Formula  Symmetry  Case  Method  CBM depth below vacuum [eV]
cubic SrF2(110) slab  Fm-3m  16.3 Å thick film  DFT (LDA)  1.15